Compound  Symmetry  Case  Method  Remark  Result
titanium platinum germanide TiPtGe$_2$  Pmc2$_1$  (010) surface plane, t$_{film}$ = 12.9 Å  r2SCAN  -  density of states within about 0.2 eV of the Fermi energy 0.569 states/eV per atom
Ca2MgNi2  Immm  -  PBEsol  -  density of states within about 0.2 eV of the Fermi energy 0.489 states/eV per atom; arithmetic mean of the Voigt and Reuss shear moduli 27.24 GPa; Young's modulus (Voigt–Reuss–Hill average) 69.65 GPa; Hill-averaged Poisson ratio 0.278; longitudinal sound speed in the polycrystalline material 4.941 km/s; isotropic aggregate V$_S$ 2.738 km/s
intermetallic Mg$_3$Rh$_2$NiIn$_3$  P$\bar{6}$2m  -  r²SCAN+rVV10  doubtful: the k-mesh, or the interpolation on it, may be too coarse  density of states within about 0.2 eV of the Fermi energy 0.372 states/eV per atom
intermetallic Ni$_3$Cu$_4$  C2/m  (100) surface plane, t$_{film}$ = 5.4 Å  r²SCAN+rVV10  -  density of states within about 0.2 eV of the Fermi energy 0.741 states/eV per atom; spin polarization near the Fermi level -51.70 %; maximum local spin moment 0.774 μ_B
intermetallic Pt$_6$Pd$_5$Ga  Immm  (001) surface plane, t$_{film}$ = 11.7 Å  PBEsol  -  density of states within about 0.2 eV of the Fermi energy 1.356 states/eV per atom
intermetallic V$_5$WRu$_4$  P4/mmm  (110) surface plane, t$_{film}$ = 4.2 Å  r2SCAN  doubtful  density of states within about 0.2 eV of the Fermi energy 0.931 states/eV per atom
intermetallic BaCaAg$_2$Zn$_2$  P$\bar{3}$m1  (11$\bar{2}$0) surface plane, t$_{film}$ = 4.7 Å  HSE06  doubtful  density of states within about 0.2 eV of the Fermi energy 0.690 states/eV per atom
hafnium tantalum selenide Hf$_2$TaSe$_6$  C2/m  2D form, 2L  rVV10  -  density of states within about 0.2 eV of the Fermi energy 0.341 states/eV per atom
Rb$_2$WF$_4$Cl$_2$  C2/m  -  PBEsol  -  density of states within about 0.2 eV of the Fermi energy 1.186 states/eV per atom; arithmetic mean of the Voigt and Reuss shear moduli 7.34 GPa; Young's modulus (Voigt–Reuss–Hill average) 19.12 GPa; Hill-averaged Poisson ratio 0.302; longitudinal sound speed in the polycrystalline material 2.441 km/s; isotropic aggregate V$_S$ 1.299 km/s
Ta7Ir6  R-3m  (10-11) surface, 8.9 Å film  PBEsol  -  density of states within about 0.2 eV of the Fermi energy 1.000 states/eV per atom
AgCu5  P4/mmm  -  HSE06  -  density of states within about 0.2 eV of the Fermi energy 0.224 states/eV per atom
strontium platinum germanide SrPt$_2$Ge  P6$_3$/mmc  (10$\bar{1}$0) surface plane, t$_{film}$ = 11.3 Å  MS-B86bl  -  density of states within about 0.2 eV of the Fermi energy 0.463 states/eV per atom
CaZnPtGe2  I-4m2  (100) surface, 6.2 Å film  PBEsol  doubtful  density of states within about 0.2 eV of the Fermi energy 0.425 states/eV per atom
intermetallic LuRhSn  P$\bar{6}$2m  (10$\bar{1}$0) surface plane, t$_{film}$ = 6.5 Å  HSE06  -  density of states within about 0.2 eV of the Fermi energy 0.589 states/eV per atom
intermetallic Pt$_5$Ni$_4$  I4/mmm  (110) surface plane, t$_{film}$ = 22.7 Å  PBEsol  -  density of states within about 0.2 eV of the Fermi energy 1.586 states/eV per atom; spin polarization near the Fermi level -46.68 %; maximum local spin moment 0.782 μ_B
RhCo3  P63/mmc  (0001) surface, 6.1 Å film  HSE03  doubtful: the cells may be in different spin or electronic states, so their differences needn't come from the stated change  density of states within about 0.2 eV of the Fermi energy 0.472 states/eV per atom; spin polarization near the Fermi level -60.79 %; maximum local spin moment 2.235 μ_B